Benchmark for chromium jarosite (KCr3(SO4)2(OH)6)

### Curie-Weiss temperature
| source | value | notes |
|---|---|---|
| r2SCAN+U | -19 K | calculated |
| expt. | -70 K | jarosite |
| expt. | -54 K | jarosite |